DFT results

With LAK + Boltzmann transport with a constant relaxation time, we obtain for YRu4Sn6 (I-42m) (r²SCAN geometry) (remark: the same calculation in r2SCAN missed its lab check on Hall coefficients for a constant mean free path) a low-field Hall coefficient R0 for H ∥ a at T = 295 K of 2.95 ×10⁻¹⁰ m³/C, a low-field ordinary RH (295 K, H ∥ c) of 14.4 ×10⁻¹⁰ m³/C and an ordinary RH at 295 K (low-field limit, directional average, negative if electron-like) of 6.76 ×10⁻¹⁰ m³/C.
Calculations on an F atom (bonded to Si of the surface) of reacted hexafluorobutadiene (split into C4F5 (on Si) and F (on Si)) on Si(100)-2×1 surface saturated with H–Si–Si–OH dimers, all oriented the same way within a row (surface coverage 0.85 nm⁻²) with HSE06 ΔSCF on r2SCAN+rVV10 geometries (remark: its lab check passed, but had no case like this; other products may be lower) yield an EB(F 1s) (adsorbate-free surface E_vac = 0, calibrated to one experimental line) of 690.11 eV.